{"compound": "SiGe", "space_group": "R3, No. 146", "system": "neutral Ge-site vacancy (site 3 of 4), 48-site supercell", "method": "PBEsol", "remark": "doubtful", "net spin magnetic moment per cell [μB]": 0.194, "maximum atom-resolved spin moment [μB]": 0.016}
{"compound": "Nb2O5", "space_group": "C2/m", "system": "Co substituting for Nb, 25% Co", "method": "PBEsol", "net spin magnetic moment per cell [μB]": 2, "maximum atom-resolved spin moment [μB]": 1.077}
{"compound": "scheelite-type SrMoO4", "space_group": "I41/a", "system": "Rb substituting for Sr, 1 in 4", "method": "AM05", "net spin magnetic moment per cell [μB]": 0.999, "maximum atom-resolved spin moment [μB]": 0.130}
{"compound": "Cs2LiCoC6N6", "space_group": "Fm-3m", "system": "neutral C interstitial, 32-atom cell", "method": "PBEsol", "net spin magnetic moment per cell [μB]": 2}
{"compound": "SrCa2PbTe4", "space_group": "P2/m", "system": "neutral H interstitial, 32-atom cell", "method": "PBEsol", "net spin magnetic moment per cell [μB]": 1, "maximum atom-resolved spin moment [μB]": 0.285}
{"compound": "CaSiF6", "space_group": "Fm-3m, No. 225", "system": "neutral Ca-site vacancy, 32-site supercell", "method": "r2SCAN+D3(BJ)", "net spin magnetic moment per cell [μB]": 2, "maximum atom-resolved spin moment [μB]": 0.202}
{"compound": "Rb2MgCl2Br2", "space_group": "I4/mmm, No. 139", "system": "neutral Br-site vacancy, 35-site supercell", "method": "SCAN", "net spin magnetic moment per cell [μB]": 1, "maximum atom-resolved spin moment [μB]": 0.071}
{"compound": "In2Ga2S3Te", "space_group": "Pm, No. 6", "system": "Pb incorporated on the In sublattice (6-fold site), on 1 of 8 sublattice sites", "method": "r2SCAN+rVV10", "net spin magnetic moment per cell [μB]": 1, "maximum atom-resolved spin moment [μB]": 0.149}
{"compound": "Pb3O4", "space_group": "Pbam", "system": "Mn substituting for Pb (site 2 of 2), 1 in 12", "method": "r2SCAN", "remark": "doubtful: the moment doesn't fit the electron count, so bands are partly filled on this k-mesh", "net spin magnetic moment per cell [μB]": 3.556, "maximum atom-resolved spin moment [μB]": 3.239}
{"compound": "Gd3InO6", "space_group": "Cmc21, No. 36", "system": "neutral native Gd interstitial, 40-site supercell", "method": "SCAN+rVV10", "net spin magnetic moment per cell [μB]": 90.03, "maximum atom-resolved spin moment [μB]": 6.833}
{"compound": "NaAlPb2O6", "space_group": "R3, No. 146", "system": "neutral Na antisite on the Al site, 40-site supercell", "method": "r2SCAN", "net spin magnetic moment per cell [μB]": 2, "maximum atom-resolved spin moment [μB]": 0.505}
{"compound": "Mg4HfSnO8", "space_group": "F-43m, No. 216", "system": "In incorporated on the Sn sublattice, on 1 of 4 sublattice sites", "method": "MS-PBEl", "net spin magnetic moment per cell [μB]": 0.999, "maximum atom-resolved spin moment [μB]": 0.113}
{"compound": "BaYF5", "space_group": "P4/mmm", "system": "neutral Y vacancy, 28-atom cell", "method": "r2SCAN", "net spin magnetic moment per cell [μB]": 3.001, "maximum atom-resolved spin moment [μB]": 0.332}
{"compound": "La3CuGeS7", "space_group": "P63", "system": "Bi substituting for S (site 2 of 3), 1 in 14", "method": "PBEsol", "remark": "doubtful", "net spin magnetic moment per cell [μB]": 0.498, "maximum atom-resolved spin moment [μB]": 0.098}
{"compound": "Rb2KMnF6", "space_group": "I4/m, No. 87", "system": "neutral F-site vacancy (4-fold site), 30-site supercell", "method": "r2SCAN", "net spin magnetic moment per cell [μB]": 13, "maximum atom-resolved spin moment [μB]": 4.253}
{"compound": "stannite Cu2HgGeS4", "system": "Nb incorporated on the Hg sublattice, on 1 of 5 sublattice sites", "method": "vdW-DF-C09", "remark": "doubtful: the moment doesn't fit the electron count, so bands are partly filled on this k-mesh", "net spin magnetic moment per cell [μB]": 0.745, "maximum atom-resolved spin moment [μB]": 0.563}
{"compound": "chalcopyrite ZnSnP2", "space_group": "I-42d", "system": "Fe substituting for Sn, 1 in 8", "method": "PBEsol", "remark": "doubtful: the moment doesn't fit the electron count, so bands are partly filled on this k-mesh", "net spin magnetic moment per cell [μB]": 1.777, "maximum atom-resolved spin moment [μB]": 1.424}
{"compound": "In2MnTeO8", "space_group": "Cmmm", "system": "Cd substituting for In, 1 in 4", "method": "r2SCAN", "net spin magnetic moment per cell [μB]": 5, "maximum atom-resolved spin moment [μB]": 2.629}
{"compound": "FeF3", "space_group": "I41/amd", "system": "Ru substituting for Fe, 1 in 8", "method": "PBEsol", "remark": "doubtful: the moment doesn't fit the electron count, so bands are partly filled on this k-mesh", "net spin magnetic moment per cell [μB]": 3.261, "maximum atom-resolved spin moment [μB]": 3.948}
{"compound": "hexagonal La2O3", "space_group": "P-3m1", "system": "H substituting for O (4-fold site), 1 in 27", "method": "r2SCAN", "remark": "doubtful", "net spin magnetic moment per cell [μB]": 0.001, "maximum atom-resolved spin moment [μB]": 0.000}
{"compound": "TaIrCoAl", "space_group": "R3m, No. 160", "system": "Ge incorporated on the Al sublattice, on 1 of 8 sublattice sites", "method": "r2SCAN", "remark": "doubtful", "net spin magnetic moment per cell [μB]": 0.035, "maximum atom-resolved spin moment [μB]": 1.674}
{"compound": "MnVP2O8F2", "space_group": "P-1, No. 2", "system": "neutral Mn antisite on the P site, 28-site supercell", "method": "r2SCAN+rVV10", "net spin magnetic moment per cell [μB]": 10, "maximum atom-resolved spin moment [μB]": 3.420}
{"compound": "Cs2GeSe3", "space_group": "C2/m, No. 12", "system": "I incorporated on the Se sublattice (site 1 of 3), on 1 of 18 sublattice sites", "method": "BEEF-vdW", "net spin magnetic moment per cell [μB]": 1.001, "maximum atom-resolved spin moment [μB]": 0.123}
{"compound": "monoclinic AlNbO4", "space_group": "C2/m, No. 12", "system": "Fe incorporated on the Al sublattice, 25% Fe doping", "method": "mTASK", "net spin magnetic moment per cell [μB]": 5, "maximum atom-resolved spin moment [μB]": 4.299}
{"compound": "LiB6C", "space_group": "Amm2, No. 38", "system": "Be incorporated on the Li sublattice, on 1 of 8 sublattice sites", "method": "DD-r2SCANH", "remark": "doubtful", "net spin magnetic moment per cell [μB]": 0.500, "maximum atom-resolved spin moment [μB]": 0.078}
{"compound": "alpha-NiMoO4", "system": "Co incorporated on the Mo sublattice (site 2 of 2), on 1 of 4 sublattice sites", "method": "vdW-DF-cx", "remark": "doubtful: the moment doesn't fit the electron count, so bands are partly filled on this k-mesh", "net spin magnetic moment per cell [μB]": 9.388, "maximum atom-resolved spin moment [μB]": 1.708}
{"compound": "KScTl2I6", "space_group": "R3, No. 146", "system": "Te incorporated on the I sublattice (site 1 of 2), on 1 of 18 sublattice sites", "method": "PBEsol", "net spin magnetic moment per cell [μB]": 1, "maximum atom-resolved spin moment [μB]": 0.335}
{"compound": "In3GaAl4As8", "space_group": "Cm, No. 8", "system": "neutral Ga antisite on the As site (site 2 of 8), 32-site supercell", "method": "HSE06", "remark": "doubtful", "net spin magnetic moment per cell [μB]": 0.500, "maximum atom-resolved spin moment [μB]": 0.088}
{"compound": "Cs2AgInCl6", "space_group": "I4/mmm, No. 139", "system": "Se incorporated on the Cl sublattice, on 1 of 18 sublattice sites", "method": "PBEsol", "net spin magnetic moment per cell [μB]": 1, "maximum atom-resolved spin moment [μB]": 0.461}
{"compound": "Mg2RuFeO6", "space_group": "R3, No. 146", "system": "neutral Ru antisite on the Fe site, 40-site supercell", "method": "r2SCAN", "remark": "doubtful: the cells may be in different spin or electronic states, so their differences needn't come from the stated change", "net spin magnetic moment per cell [μB]": 22}
{"compound": "2H-MoTe2", "system": "Ag incorporated on the Mo sublattice, on 1 of 8 sublattice sites", "method": "r2SCAN", "remark": "doubtful: the moment doesn't fit the electron count, so bands are partly filled on this k-mesh", "net spin magnetic moment per cell [μB]": 1.221, "maximum atom-resolved spin moment [μB]": 0.928}
{"compound": "CaH2F4", "space_group": "Fddd, No. 70", "system": "neutral F-site vacancy, 28-site supercell", "method": "r2SCAN+D4", "net spin magnetic moment per cell [μB]": 1, "maximum atom-resolved spin moment [μB]": 0.336}